DFT results

rev-vdW-DF2 run on dissociation of adsorbed SiI2OH into adsorbed SiI2 and OH on the Si-terminated Mo5Si3(110) surface (remark: this method missed its lab check) finished: activation energy from the adsorbed reactant = 0.53 eV
r²SCAN+rVV10 run on F/Cu(100) with 15.8 F atoms nm⁻² adsorbed on the originally clean surface, in-plane supercell area: 1.01 nm2 (remark: a rebuilt layer, which a real surface needn't reach; from a provisional projection) finished: mean Cu–Cu back-bond ICOHP before modification (intact bonds, lifted surface Cu bonded to 4 added F) = -1.08 eV, avg. ICOHP, intact back bonds to Cu (modified surface, lifted surface Cu bonded to 4 added F) = -0.06 eV
harmonic transition-state theory on rev-vdW-DF2 run on the reaction Rh(EtCp)(cod)* + H* → Rh(cod)* + EtCpH* on Rh(100), EtCpH: 1-ethylcyclopentadiene, cod: 1,5-cyclooctadiene (remark: this method missed its lab check on barriers; the program warned about an electronic state; only an estimate, as no saddle converged) finished: base-10 logarithm of the per-site reverse rate constant in s⁻¹ at 300 °C and unit coverages = -9.8
DFT-HSE06 run on single F atom adsorbed on a free-standing 2H-MoS2 monolayer at +2% biaxial strain (remark: such sites, shapes and spins missed their lab check) finished: total spin magnetisation (q = +1) = 0.0 μ_B, d_min(F–S) in charge state +1 = 1.58 Å, vertical distance of F above the outermost atomic plane, charge +1 = 1.38 Å, q_Bader(F), charge state +1 = -0.68 e, total spin magnetisation (q = 0) = 1 μ_B, d_min(F–S) in charge state 0 = 1.77 Å
RPBE on r²SCAN geometries run on Al1 N2 Ti1 in I4_1/amd, tetragonal, Sb diffusion via vacancies, ordered alloy, substitutional on the N site, paired with a N vacancy (remark: the same calculation in r2SCAN missed its lab check; diffusion in real samples may be far faster) finished: activation energy of diffusion with equilibrium vacancies, referenced to N2 = 5.35 eV
PBEsol on HSE06 geometries run on diamond cubic Si, nearest-neighbor Se_Si–Te_Si pair, charge +1, spin 1/2, about C3v symmetry, nucleus: Si with 4 Si at 2.35 to 2.36 Å, 3.68 Å from the atom with the most spin, mean of 6 alike (remark: probably depends on the cell's size; sensitive to the k-mesh) finished: spin-up minus spin-down electron count in the atom's Voronoi cell = 0.011 electrons
ωB97M-V//ωB97X-D3(BJ) run on gas-phase protolysis Pt(CH3)3Cp + CH3SH → Pt(CH3S)(CH3)2Cp + CH4 (remark: this method missed its lab check on activation energies) finished: activation enthalpy at 298 K relative to the separated reactants on the singlet surface = 145.4 kJ mol⁻¹
r²SCAN ΔSCF on r²SCAN+rVV10 geometries run on a-InGaZnO4 (6.9 OH/nm²), O atom (in C4H11O3Si; bonded to H and Si; accepting an H bond from O, donating an H bond to O) of the adsorbed product of the step O-Si(OEt)3* + H2O → O-Si(OH)(OEt)2* + EtOH (earlier: Si(OEt)4 binds at O-H and loses OEt as EtOH), areal coverage of 0.86 per square nanometer (remark: not checked against measurements; one small patch, and a learned potential made the glass; the surface is metastable, as it has a lower form; the product may have lower forms) finished: O 1s XPS peak shift in binding energy, referenced to O with 2 bonded H neighbours in H2O vapour = -3.55 eV, initial-state term of ΔE_B(O 1s) relative to O attached to 2 H in H2O gas = -0.83 eV, final-state effect on the O 1s core-electron binding energy shift from O bonded to 2 H in gaseous H2O = -2.72 eV
PBEsol ΔSCF on r²SCAN+rVV10 geometries run on α-cristobalite SiO2(101) with 2.4 OSiMe3 and 2.4 OH per nm², N atom (in a molecule with no bond to the surface; bonded to 2 C and Sn; accepting an H bond from O) of intact adsorbed Sn(NMe2)4, coverage 0.61 per nm² (remark: its lab check passed, but had no case like this; one of several forms of this termination; at best metastable, as a reacted form is lower) finished: N 1s binding energy (referenced to the vacuum level of the adsorbate-free surface, calibrated to one measured line) = 403.44 eV
r²SCAN+rVV10 run on orthorhombic (Pca2_1) HfO2(001) ferroelectric capacitor with Ti-terminated TiN(111) electrodes at zero bias, thickness 10 cation planes, NaCl-type TiN strained to the film, abrupt single-domain model, cubic fluorite as the polarization reference, plane index starting at the interface that P points away from (remark: not checked against measurements) finished: cation–anion polar displacement along the film normal in cation plane 8 = 0.29 Å, cation–anion polar displacement along the film normal in cation plane 9 = 0.29 Å
PBEsol ΔSCF on r²SCAN geometries run on W(001)/o-Hf0.5Zr0.5O2/W(001) capacitor with an excess of 6.0 O/nm², O atom (bonded to 1 Al at 1.84 Å, 2 Zr at 2.12 to 2.29 Å and 1 W at 2.31 Å; bonded to the added Al; 1.4 Å outside the electrode's outer plane that the polarization points towards) at Al on W's site (0.6 Å outside the electrode's outer plane that the polarization points towards) in a stack (remark: atoms' shifts narrowly missed their lab check; one small model of the interface; the stack has a lower, rebuilt form; the shift's zero is unsure by a few tenths of an eV) finished: O 1s core-level binding-energy shift relative to the mean line 3 to 5.5 Å from the metal in the defect-free orthorhombic Hf0.5Zr0.5O2 = -0.04 eV, initial-state part of the O 1s shift (relative to the mean line 3 to 5.5 Å from the metal in the orthorhombic Hf0.5Zr0.5O2 without the defect) = 0.33 eV, final-state (screening) part of the O 1s shift (relative to the mean line 3 to 5.5 Å from the metal in the orthorhombic Hf0.5Zr0.5O2 without the defect) = -0.37 eV
DFT-r2SCAN run on amorphous oxide with a metal composition of In:Ga:Zn = 5:1:6, O atom (bonded to 2 In and 2 Zn; 2.85 Å from the defect) at an O vacancy holding two H (charge 0; as two H on metals; the missing O was bonded to 1 In and 2 Zn; nearest metals Zn at 1.9 Å, In at 2.1 Å, Zn at 2.1 Å, Zn at 2.8 Å and Zn at 3.0 Å) (remark: such values missed their lab check; a learned potential made the glass; includes a lasting rearrangement of the glass) finished: NQCC C_Q for ¹⁷O = 2.33 MHz, electric field gradient asymmetry parameter = 0.86